Computed values

MgPd₂Cu, (110) thin film, ca. 11 Å thick, outermost copper exchanged for manganese by DFT (PBEsol) -> mean nearest-neighbor separation 2.602 Å, z_max − z_min of the atomic positions 9.141 Å, minimum distance d_min from a substitution site to any atom in the rest of the slab 2.620 Å
orthorhombic Sr₂Au₂Sb (Immm) by BLYP -> average DOS within approximately ±0.2 eV of the Fermi level 0.385 states/eV per atom
cubic Y₄IrIn (F4̄3m), Pd-for-Ir substitution, site fraction 1/4 by MACE-MPA-0 (machine-learned potential) -> substitution energy 0.26 eV
Ca2Pd2Ag (Immm), (100) surface, 8.9 Å film by HSE12s+SOC -> WF 3.12 eV
trigonal PbCd₂STe₂ (P3m1), neutral S monovacancy, 24-atom supercell by vdW-DF3-opt2 -> calculated largest gap near EF 0.378 eV, calculated energy separation between the highest filled and lowest empty states 0.378 eV
Hf4GePN2 (P-6m2) by DFT (PBEsol) -> enthalpy of formation -1.39 eV per atom
tetragonal LaRuGe₃ (I4mm), (100) surface, t_film = 8.8 Å by optB88-vdW -> WF 4.07 eV
Ni3Ti-type TiPt₃ by GAM -> average DOS within approximately ±0.4 eV of the Fermi level 0.532 states/eV per atom